Simulation summary

amorphous phosphosilicate with a 1:8 phosphorus-to-silicon atom ratio (represented by Si₃₂P₄O₇₄), reaction P-O + HBr → P-Br + H-O of one molecule with one P-O bond, at the top of the reaction barrier for one typical bond of 1.56 Å, first shell of 4 O around the attacked P and 1 P + 1 Si around the departing O, whose bond angle is 127°
functional: r2SCAN+rVV10
remark: the glass is a bond-switching model; other bonds change too; the highest of 2 saddles; a higher saddle may lie on the way
q_Bader(attacked P): 3.31 e
net Bader charge on the departing O: -1.52 e
q_Bader(Br of the molecule): -0.34 e
Bader charge on the transferred H atom: 0.67 e